Task: estimate the r2SCAN result for Fe2Ge [I4/mmm, tetragonal].
Answer: ε2^inter(3 eV) 12 and ε2^inter(5 eV) 8.7

Q: What does r2SCAN give for Sr2Zn2Sn3 [Cmcm, orthorhombic]?
A: The ε2^inter(0.5 eV) is 31, the ε2^inter(0.75 eV) is 26, the ε2^inter(1 eV) is 23, the ε2^inter(1.25 eV) is 22, the ε2^inter(1.5 eV) is 24 and the ε2^inter(2 eV) is 27.

Q: What does r2SCAN give for Sc3Pd4Al4 [Immm, orthorhombic]?
A: The ε2^inter(0.5 eV) is 89, the ε2^inter(0.75 eV) is 50, the ε2^inter(1 eV) is 35, the ε2^inter(1.25 eV) is 30, the ε2^inter(1.5 eV) is 22 and the ε2^inter(2 eV) is 19.

Q: What does r2SCAN give for ScMg2Zn6 [P6/mmm, hexagonal]?
A: The ε2^inter(3 eV) is 12 and the ε2^inter(5 eV) is 4.5.

Task: estimate the r2SCAN result for Sc8As4PS3 [R-3m].
Answer: ε2^inter(3 eV) 9.5 and ε2^inter(5 eV) 8.6

Task: estimate the r2SCAN result for Ca4IrO6 [R-3c, rhombohedral].
Answer: ε2^inter(0.5 eV) 9.9, ε2^inter(0.75 eV) 1.9, ε2^inter(1 eV) 0.30, ε2^inter(1.25 eV) 0.01, ε2^inter(1.5 eV) 0.00 and ε2^inter(2 eV) 0.00

Q: What does r2SCAN give for Hf3Cu2Zn3 [P-62m, hexagonal]?
A: The ε2^inter(3 eV) is 11 and the ε2^inter(5 eV) is 9.0.

Q: What does r2SCAN give for La2Au4GaAl3 [P-4m2]?
A: The ε2^inter(0.5 eV) is 56, the ε2^inter(0.75 eV) is 33, the ε2^inter(1 eV) is 32, the ε2^inter(1.25 eV) is 26, the ε2^inter(1.5 eV) is 18 and the ε2^inter(2 eV) is 15.

Q: What does r2SCAN give for ZrNb5Mo6 [Immm, orthorhombic]?
A: The ε2^inter(3 eV) is 20 and the ε2^inter(5 eV) is 19.

Q: What does r2SCAN give for Pt6AuGa [P4/mmm, tetragonal]?
A: The ε2^inter(3 eV) is 13 and the ε2^inter(5 eV) is 5.9.

Task: estimate the r2SCAN result for Zr4ReZn3 [P4/mmm].
Answer: ε2^inter(3 eV) 19 and ε2^inter(5 eV) 9.8

Task: estimate the r2SCAN result for RuIrGa2 [P4/mmm, tetragonal].
Answer: ε2^inter(0.5 eV) 26, ε2^inter(0.75 eV) 11, ε2^inter(1 eV) 7.6, ε2^inter(1.25 eV) 6.6, ε2^inter(1.5 eV) 6.5 and ε2^inter(2 eV) 9.5